Simulation summary

Ag4Mg2Ge2Te5S3 (space group P1) was studied in LDA (remark: doubtful: it includes the strain energy of another functional's geometry), where its excess enthalpy over a mechanical mixture of Ama2 Ag2MgGeS4 and Ama2 Ag2MgGeTe4 equals 27.61 meV per atom.